First-principles data

When the reaction Ga* + 3 F* + 2 CH3OH(g) → Ga vacancy + GaF(OCH3)2(g) + 2 HF(g) at a top Ga atom (originally bonded to 6 F) on sixfold-coordinated site on GaF₃(01-12) (in-plane supercell area: 2.01 nm2) is calculated with HSE06-D3(BJ)//r2SCAN+rVV10 (remark: r2SCAN+rVV10 missed its lab check on which materials etch), the overall reaction energy per atom removed is 4.56 eV.
When the etch reaction SrF2(s) + PEt3(g) → SrF2(PEt3)(g) of bulk SrF2 [Fm-3m] is calculated with HSE06-D3(BJ)//r2SCAN+rVV10 (remark: only r2SCAN+rVV10 has a lab check's verdict), the overall reaction energy per atom removed is 3.69 eV.
We ran rev-vdW-DF2//r2SCAN+rVV10 on the reaction Zr* + 4 F* + 4 HI(g) → Zr vacancy + ZrI4(g) + 4 HF(g) at a top Zr atom (originally bonded to 6 F) on β-ZrF4(-111) (1.80 nm² cell) (remark: r2SCAN+rVV10 missed its lab check on which materials etch) and found that its overall reaction energy per atom removed is 3.34 eV.
When the reaction Zr* + 4 F* + 2 H2(g) → ZrH2F2(g) + 2 HF(g) at the added Zr atom (originally bonded to 6 F) on β-ZrF₄(100) with one added ZrF₄ unit (in-plane supercell area: 1.54 nm2) is calculated with rev-vdW-DF2//r2SCAN+rVV10 (remark: r2SCAN+rVV10 missed its lab check on which materials etch), the overall reaction energy per atom removed is 5.89 eV.